{"formula": "PH2(NiPr2) → PH2 + NiPr2 (gas phase)", "xc": "ωB97M-V//ωB97X-D3(BJ)", "remark": "not checked against measurements", "0 K bond dissociation energy [eV]": 2.77}
{"formula": "silicon vacancy with 3 added hydrogen atoms near the interface of Si3N4 on silicon(001)", "case": "z = 1.2 Å into Si, with z = 0 at interface 1", "xc": "DFT-r2SCAN", "remark": "one site in one model; includes a wider rearrangement of the stack; the carrier is trapped on other atoms nearby; not checked against measurements", "binding energy (positive if bound) relative to 3 separate atoms of interstitial H 8.5 Å into the Si (Fermi level at mid-gap of Si) [eV]": 5.21, "binding energy (positive if bound) relative to 3 separate atoms of interstitial H 8.5 Å into the Si (Fermi level at the CBM of Si) [eV]": 5.30}
{"formula": "interstitial O near the amorphous Al2O3/β-Ga2O3(-201) interface", "case": "at a depth of 3.1 Å in amorphous Al2O3 from interface 1, bonded to 2 Al + 1 O for q = +2 and to 3 Al for q = -2", "xc": "TASK", "remark": "one site in one model; shallow levels aren't counted; its depth differs with its charge", "most stable charge state q with Fermi level at the valence-band maximum of β-Ga2O3 [e]": 2, "stable defect charge with Fermi energy at the conduction band bottom of β-Ga2O3 [e]": -2}
{"formula": "InGaZnO4 quenched into the amorphous state at 3 K ps⁻¹", "case": "O atom (neighbours Ga at 1.89 Å (which has 5 O), In at 2.14 Å (6 O), In at 2.24 Å (4 O), In at 2.28 Å (6 O); 2.93 Å from the defect) at an O vacancy holding one H (charge 0; as H on metal; the missing O was bonded to 2 In and 1 Zn; nearest metals In at 1.9 Å, In at 2.1 Å, Zn at 2.1 Å, Ga at 3.3 Å and Zn at 3.4 Å)", "xc": "HSE06 on r2SCAN geometries", "remark": "not checked against measurements; a learned potential made the glass; it may ionize in a larger cell; this form is never the stable one in HSE06", "¹⁷O isotropic hyperfine coupling constant [MHz]": -62.3, "principal ¹⁷O hyperfine coupling constant of smallest magnitude [MHz]": -55.8, "principal value of A(¹⁷O) with the second-largest magnitude [MHz]": -55.8, "largest-magnitude ¹⁷O A-tensor principal component [MHz]": -75.4}